Calculated properties

According to r2SCAN meta-GGA, MgInAsTe (space group P3m1) (temperature: 300, doping: 19) has a Nv*K* (n-type, 10¹⁹ cm⁻³, 300 K) of 0.8, a best-to-worst-axis S²σ ratio at 300 K, at the electron concentration that maximises the best-axis S²σ of 2.3, a hole Fermi-surface complexity factor (carrier density 10¹⁹ cm⁻³, T = 300 K) of 0.9 and a thermoelectric power factor (PF) anisotropy ratio, best/worst axis, with hole doping optimised for the best axis (T = 300 K) of 1.0.